## gas-phase dissociative ionization e⁻ + i-C3F7I → CF3CFICF2⁺ + F + 2 e⁻, parent molecule: heptafluoro-2-iodopropane
PBE0-D3(BJ)//ωB97X-D3(BJ) results
thermochemical threshold energy at 0 K: 13.28 eV

## surface step SiH₂I(ads) → SiH₂(ads) + I(ads) on CsCl-structured RuSi(110) with mixed Ru/Si termination
optB88-vdW//rev-vdW-DF2 results
remark: not checked against measurements
reaction energy (each species adsorbed separately): -0.04 eV

## amorphous Ga-Zn oxide (Ga:Zn = 1:1), Ga atom (bonded to 4 O; 3.30 Å from the defect) (the lower in coupling of 2 such) at an O vacancy (charge 0; the missing O was bonded to 1 Ga and 3 Zn; nearest metals Zn at 1.5 Å, Ga at 1.7 Å, Zn at 1.8 Å, Zn at 2.5 Å and Ga at 3.3 Å)
HSE06 on r2SCAN geometries results
remark: such values missed their lab check; a learned potential made the glass
quadrupole coupling C_Q of ⁷¹Ga: -20.9 MHz

## low-density amorphous InGaZnO₄ (4.75 g/cm³), Zn atom (bonded to 4 O; 2.48 Å from the defect) at interstitial H (charge -1; as a hydroxyl; nearest metals Zn at 2.5 Å, In at 2.9 Å, Ga at 3.3 Å, Ga at 3.4 Å and Zn at 3.6 Å)
r2SCAN results
remark: such values missed their lab check; a learned potential made the glass; it may ionize in a larger cell; metals trap two of the electrons, and in HSE06 such forms are almost never as stable as charge +1; the sign means little, as η is near 1
quadrupole coupling C_Q of ⁶⁷Zn: 19.5 MHz
field-gradient asymmetry η: 0.94

## anatase TiO2 with 2 Mg for Ti and 4 Ta for Ti in 12 formula units, lowest arrangement found, stress-free, space group P-1, the ideal anatase cell's axes a ≤ b, single domain at 0 K and fixed strain
LDA results
remark: the same calculation in r2SCAN+rVV10 missed its lab check
permittivity between fields of ±1 MV/cm (along a): 40.1
polarization induced by 1 MV/cm (along a): 3.47 μC/cm²
energy density stored at 1 MV/cm (along a): 1.73 J/cm³

## interstitially incorporated Ru in amorphous Ta₂O₅, for q = 0, averaged over cells with only the lowest-energy site of each counted
r2SCAN results
remark: this method missed its lab check; a learned potential made the glass
distance from Ru to its nearest atom: 2.03 Å

## a-InGaO (In:Ga = 1:1), O atom (bonded to 2 In and 1 Ga at 1.83 to 2.10 Å), pristine structure from quench run 4
r2SCAN with semicore states results
remark: such values missed their lab check; a learned potential made the glass
quadrupole coupling C_Q of ¹⁷O: 4.91 MHz

## NH adsorbate layer on the Si termination of ZrSi₂(021) (axis convention c < a < b), cell cross-section 0.92 nm^2
optB88-vdW//rev-vdW-DF2 results
remark: not checked against measurements
mean formation energy per adsorbate (1.1 per nm², against NH3(g) and H2(g)): -1.09 eV
mean formation energy per adsorbate (4.4 per nm², against NH3(g) and H2(g)): -0.89 eV
mean formation energy per adsorbate (6.6 per nm², against NH3(g) and H2(g)): -0.79 eV

## Ru self-adatom on Ru(0001) in the presence of 0.25 ML C
RPBE results
remark: the same calculation in r2SCAN+rVV10 missed its lab check on metal adatoms; the adatom is metastable, as it's lower once it enters or rearranges the surface; the added element's arrangement is assumed
adsorption energy from the free atom (negative if bound): -5.149 eV

## an isolated pair of neutral Ar and Zr atoms, lowest electronic state found, the interaction energy over the bare nuclei's repulsion
scalar-relativistic r2SCAN results
remark: not checked against measurements; r2SCAN's free Zr atom has a configuration that isn't the lowest in CCSD(T)
screening function (2.8 Å apart): 1.79e-05
screening function (3 Å apart): 2.62e-06

## the gas-phase dissociative ionization e⁻ + SeO → Se + O⁺ + 2 e⁻
B2GP-PLYP-D3(BJ)//ωB97X-D3(BJ) results
remark: not checked against measurements
thermochemical threshold energy at 0 K: 17.99 eV

## amorphous Al2O3 with 7.2 OH per nm², HfCl4 adsorbed on a full inhibitor layer of butylphosphonic acid (bound by BuPO3H2 + OH* → PC4H10O3* + H2O; 5.4 per nm²), less one molecule per cell,, 1.11 nm² cell
transition-state theory on rev-vdW-DF2//r2SCAN+rVV10 results
remark: not checked against measurements; it binds more strongly between the inhibitors; one patch of a glass that a learned potential made; rates may be too high at low temperature; the reference layer relaxed to a lower form; the slab has a lower form; with estimated vibrations
Arrhenius activation energy of molecular desorption (250 °C): 0.68 eV
log10 of the rate constant of molecular desorption in s⁻¹ (150 °C): 9.4
log10 of the rate constant of molecular desorption in s⁻¹ (250 °C): 11.0
log10 of the rate constant of molecular desorption in s⁻¹ (350 °C): 12.0

## OH-terminated amorphous TiO₂ (4.1 OH nm⁻²), reaction [C5H7O2]* + HfCl4 → Cl* + [C5H7O2]HfCl3* at a full inhibitor layer of acetylacetone (enol) (bound by Hacac + OH* → C5H7O2* + H2O; 2.0 per nm²), less one molecule per cell,, 1.46 nm² supercell, gas pressure 10 Pa
transition-state theory on r2SCAN+rVV10 results
remark: not checked against measurements; from a constrained structure, not a true saddle; one patch of a glass that a learned potential made; the product can fall back, so it assumes a further step that takes 1 s; with estimated vibrations
log10 of the net rate per site in s⁻¹, ignoring competing reactions (150 °C): -5.9
log10 of the net rate per site in s⁻¹, ignoring competing reactions (250 °C): -4.7
log10 of the net rate per site in s⁻¹, ignoring competing reactions (350 °C): -4.4

## EtOH adsorbed on fluorinated monoclinic HfO2(001), with 7.6 bridging F per nm², molecularly adsorbed at 0.95 per nm²
r2SCAN+rVV10 results
remark: one of several forms of this termination; the surface is metastable, as it has a lower form
shortest bond from adsorbate O to surface Hf: 2.23 Å
shortest hydrogen bond (O-H···O, from the adsorbate's H to the acceptor): 1.92 Å
largest change in C-O bond length on adsorption: 0.029 Å
largest change in O-H bond length on adsorption: 0.024 Å
largest change in C-H bond length on adsorption: -0.011 Å

## a-InZnO (In:Zn = 1:1), O atom (bonded to 2 In and 2 Zn; 3.82 Å from the defect) at interstitial H (charge -1; as a hydroxyl; nearest metals Zn at 2.4 Å, Zn at 2.6 Å, Zn at 2.7 Å, Zn at 2.7 Å and Zn at 2.9 Å)
LAK on r2SCAN geometries results
remark: such values missed their lab check; a learned potential made the glass; it may ionize in a larger cell; metals trap two of the electrons, and in HSE06 such forms are almost never as stable as charge +1; includes a lasting rearrangement of the glass
quadrupole coupling C_Q of ¹⁷O: -1.25 MHz

## O-vacancy defect in a-In-Ga-Zn-O of metal composition In:Ga:Zn = 2:1:2 (atomic)
HISS results
remark: a learned potential made the glass; not checked against measurements
standard deviation over samples of the long-range migration barrier from the deepest site (charge +2): 0.10 eV